Task: estimate the r²SCAN+D3(BJ) result for RuAgAuO₅ (Imm2).
Answer: ΔH_mix relative to RuAg₂O₅ (I4mm) and RuAu₂O₅ (I4mm) -71.50 meV per atom